Within revTPSS, LuCrB4 (Cmmm, orthorhombic) (keeping the ScCrB4 lattice) is found to have an average DOS within approximately ±0.4 eV of the Fermi level of 0.211 states/eV per atom.

Zr3As (I-4, tetragonal) was studied in r²SCAN, where its average DOS within approximately ±0.4 eV of the Fermi level equals 0.745 states/eV per atom.

Mn3NP (Cmcm) (spins alternating (100) planes) was studied in r2SCAN+rVV10, where its average DOS within approximately ±0.4 eV of the Fermi level equals 0.391 states/eV per atom, its largest local magnetic moment (spin contribution) equals 3.400 μB and its energy difference ΔE with respect to the ferromagnetically initialised state equals -164.0 meV per Mn atom.

Within r²SCAN, UCo3 (R-3m, rhombohedral) is found to have an average DOS within approximately ±0.4 eV of the Fermi level of 1.445 states/eV per atom.

Within rVV10+SOC, U4B3C5 (Pmm2) is found to have an average DOS within approximately ±0.4 eV of the Fermi level of 1.326 states/eV per atom.

Within r²SCAN, Ag10Au2In3Sn (Pmmm, orthorhombic) (remark: doubtful) is found to have an average DOS within approximately ±0.4 eV of the Fermi level of 0.333 states/eV per atom.

Within PBEsol+SOC, UAu2B2C (I4/mmm, tetragonal) is found to have an average DOS within approximately ±0.4 eV of the Fermi level of 0.996 states/eV per atom, a largest local magnetic moment (spin contribution) of 1.684 μB and a maximum absolute site-resolved orbital moment m_orb of 2.138 μB.

Within GGA-PBEsol, ZrWSn2S8 (C2/m, monoclinic) is found to have an average DOS within approximately ±0.4 eV of the Fermi level of 0.382 states/eV per atom.

Within LDA, Mg2Ga (P-62c, hexagonal) is found to have an average DOS within approximately ±0.4 eV of the Fermi level of 0.358 states/eV per atom.

Within r²SCAN, C12H12Cl4AgN2 (P-1, triclinic) (keeping the C12H12Cl4CuN2 lattice) (remark: doubtful: a missing or small moment may come from starting with too little spin, or none) is found to have an average DOS within approximately ±0.4 eV of the Fermi level of 0.085 states/eV per atom.

Within GGA-PBEsol, Ti6CuRhPt4 (Fmmm) (remark: doubtful: it relaxed to a cell whose proportions differ from the given one's by over 8%) is found to have an average DOS within approximately ±0.4 eV of the Fermi level of 1.015 states/eV per atom.

Hf2Zr2NbS10 (P3m1, trigonal) (at 2 GPa) was studied in OFR2, where its average DOS within approximately ±0.4 eV of the Fermi level equals 0.209 states/eV per atom.

NiPtSi4 (P21212) was studied in optB88-vdW, where its average DOS within approximately ±0.4 eV of the Fermi level equals 0.365 states/eV per atom.

Within GGA-PBEsol, InGaAlSb3 (P1, triclinic) (ordered, space group Cm) (remark: doubtful: the cells may differ in a second way, such as a distortion that only some of them made, so their differences needn't come from the stated change) is found to have an average DOS within approximately ±0.4 eV of the Fermi level of 0.466 states/eV per atom and an energy relative to the ordered I4mm structure of 0.743 meV per atom.

RuGe2 (I4/mcm, tetragonal) was studied in r2SCAN+SOC, where its average DOS within approximately ±0.4 eV of the Fermi level equals 0.497 states/eV per atom.

Within GGA-PBEsol, MgGeAl2In2Se8 (Cm, monoclinic) is found to have an average DOS within approximately ±0.4 eV of the Fermi level of 0.126 states/eV per atom.

Within r²SCAN, Sc6Zn5Al (Cmmm, orthorhombic) is found to have an average DOS within approximately ±0.4 eV of the Fermi level of 0.686 states/eV per atom.

Ba2TiRuO6 (P4/mmm) (P4/mmm order with 67% unlike pairs) was studied in r²SCAN, where its average DOS within approximately ±0.4 eV of the Fermi level equals 0.397 states/eV per atom.

W5TiN6 (P3m1) was studied in rVV10, where its average DOS within approximately ±0.4 eV of the Fermi level equals 0.589 states/eV per atom.

VSn3S4Te4 (P3m1) was studied in r2SCAN+rVV10, where its average DOS within approximately ±0.4 eV of the Fermi level equals 0.381 states/eV per atom, its spin polarisation in the vicinity of the Fermi level equals 31.20 % and its largest local magnetic moment (spin contribution) equals 1.641 μB.

Within HSE06, Pd5AuGe3 (P63/mcm, hexagonal) (at 2.5 GPa) is found to have an average DOS within approximately ±0.4 eV of the Fermi level of 0.294 states/eV per atom.

Within LDA, AgFe2SbTe4 (Ama2) (remark: not the ground state) is found to have an average DOS within approximately ±0.4 eV of the Fermi level of 1.132 states/eV per atom, a spin polarisation in the vicinity of the Fermi level of -55.40 % and a largest local magnetic moment (spin contribution) of 2.883 μB.

CuPt (Pmma, orthorhombic) was studied in GGA-PBEsol, where its average DOS within approximately ±0.4 eV of the Fermi level equals 1.055 states/eV per atom.

C12H8AgN5S3 (C2, monoclinic) was studied in r2SCAN+D3(BJ), where its average DOS within approximately ±0.4 eV of the Fermi level equals 0.080 states/eV per atom.

W2TiMoSe8 (Pmm2, orthorhombic) was studied in HSE06, where its average DOS within approximately ±0.4 eV of the Fermi level equals 0.192 states/eV per atom.

Within r²SCAN, Sc8C4S2TeSe (Imm2) is found to have an average DOS within approximately ±0.4 eV of the Fermi level of 0.130 states/eV per atom.

Ca2FeRu3Si2P2 (Ima2) was studied in GGA-PBEsol, where its average DOS within approximately ±0.4 eV of the Fermi level equals 0.532 states/eV per atom and its energy relative to the ordered C2 structure equals -3.748 meV per atom.

Mn5Ga2Ge (I-4m2, tetragonal) was studied in GGA-PBEsol (remark: not the ground state), where its average DOS within approximately ±0.4 eV of the Fermi level equals 1.035 states/eV per atom and its largest local magnetic moment (spin contribution) equals 2.496 μB.

Within rMGGAC, Zr4Ir4Si3Ge (Pm, monoclinic) (-4.5% axial strain in the [100] direction) is found to have an average DOS within approximately ±0.4 eV of the Fermi level of 0.515 states/eV per atom.

Ag12In3Sn (P4/mmm, tetragonal) was studied in optB88-vdW, where its average DOS within approximately ±0.4 eV of the Fermi level equals 0.299 states/eV per atom.

Within HSE06, Ga4B2P5Sb (P3m1, trigonal) is found to have an average DOS within approximately ±0.4 eV of the Fermi level of 0.076 states/eV per atom.

Within r²SCAN, Ta8Nb2MnMo (I4/mmm, tetragonal) is found to have an average DOS within approximately ±0.4 eV of the Fermi level of 0.994 states/eV per atom.